DFT results

FeSbSe4 (space group P-6m2) was studied in LDA, where its mean density of states in a window of roughly ±0.2 eV centred on EF equals 0.610 states/eV per atom, its spin polarization around the Fermi energy equals -26.41 % and its largest atomic spin magnetic moment equals 2.041 μB.
Within rev-vdW-DF2, SiC (space group Pmma) is found to have a mean density of states in a window of roughly ±0.2 eV centred on EF of 0.122 states/eV per atom.
RuNbO4 (space group Cmmm) was studied in GGA-PBEsol, where its mean density of states in a window of roughly ±0.2 eV centred on EF equals 0.691 states/eV per atom.
HfZrCo6B (space group P4mm) was studied in GGA-PBE, where its mean density of states in a window of roughly ±0.2 eV centred on EF equals 0.683 states/eV per atom, its spin polarization around the Fermi energy equals -64.87 % and its largest atomic spin magnetic moment equals 0.719 μB.